formula & symmetry & case & method & remark & result \\
\hline
AgPdCaSi$_{2}$(100) surface & I-4m2, no. 119 & 6.3 Å slab & r2SCAN meta-GGA & doubtful & DOS within ~0.2 eV of E$_{F}$ 0.590 states/eV per atom \\
CoRuCaAs$_{2}$ & I-4m2, no. 119 & - & HSE12s & - & DOS within ~0.2 eV of E$_{F}$ 0.257 states/eV per atom \\
BiAuPd$_{2}$ & Fm-3m, no. 225 & - & r2SCAN meta-GGA & - & DOS within ~0.2 eV of E$_{F}$ 0.334 states/eV per atom; mean Fermi velocity ⟨v$_{F}$⟩ 8.686 10⁵ m/s \\
TiRu3Al2 & P4/mmm & (110) surface, 8.5 Å film & r2SCAN meta-GGA & - & DOS within ~0.2 eV of E$_{F}$ 0.661 states/eV per atom \\
RuMo$_{8}$(110) surface & I4/mmm, no. 139 & 13.2 Å slab & WC & doubtful & DOS within ~0.2 eV of E$_{F}$ 1.075 states/eV per atom \\
Al$_{3}$CuRu$_{2}$(010) surface & Cmmm, no. 65 & 12.5 Å slab & DFT-LDA & - & DOS within ~0.2 eV of E$_{F}$ 0.362 states/eV per atom \\
W$_{3}$TiN$_{4}$(100) surface & Imm2, no. 44 & 7.1 Å slab & DFT (PBEsol) & - & DOS within ~0.2 eV of E$_{F}$ 0.490 states/eV per atom \\
Zr2S & P-3m1 & (11-20) surface, 14.1 Å film & HSE06 hybrid DFT & - & DOS within ~0.2 eV of E$_{F}$ 0.372 states/eV per atom \\
(10-10) Y2MnGa3 surface & P6_3/mmc & 9.5 Å film & r²SCAN+rVV10 & - & DOS within ~0.2 eV of E$_{F}$ 0.412 states/eV per atom; spin polarization near the Fermi level 4.70 %; max. atomic spin moment m$_{s}$ 3.887 Bohr magnetons \\
TaVCSe$_{2}$ & P3m1, no. 156 & 2D sheet, thickness of 2 layers & r²SCAN+rVV10 & - & DOS within ~0.2 eV of E$_{F}$ 0.218 states/eV per atom \\
Pt$_{3}$W(0001) surface & P6$_{3}$/mmc, no. 194 & 9.2 Å slab & r2SCAN meta-GGA & - & DOS within ~0.2 eV of E$_{F}$ 0.514 states/eV per atom \\
Ba4CaAg & P4/mmm & - & DFT (PBEsol) & - & DOS within ~0.2 eV of E$_{F}$ 1.322 states/eV per atom; VRH shear modulus G 7.43 GPa; aggregate Young's modulus Y (VRH) 18.87 GPa; stiffness matrix element C11 29.57 GPa; stiffness matrix element C12 3.29 GPa; stiffness matrix element C13 9.79 GPa \\
Al$_{2}$CoHf & - & (001) surface slab, about 13 Å thick, orientation given in the ordered crystal's axes, with indium in place of the outermost aluminum & HSE06 hybrid DFT & - & DOS within ~0.2 eV of E$_{F}$ 0.251 states/eV per atom \\
Sn$_{6}$AuPt$_{2}$ & P-31m, no. 162 & - & DFT-LDA & - & DOS within ~0.2 eV of E$_{F}$ 0.412 states/eV per atom \\
SnPtSc$_{2}$(010) surface & P2$_{1}$/m, no. 11 & 6.6 Å slab & r2SCAN meta-GGA & - & DOS within ~0.2 eV of E$_{F}$ 0.517 states/eV per atom \\
Ru$_{5}$Zr$_{4}$Sc(110) surface & P4/mmm, no. 123 & 4.6 Å slab & DFT (PBEsol) & doubtful & DOS within ~0.2 eV of E$_{F}$ 0.803 states/eV per atom \\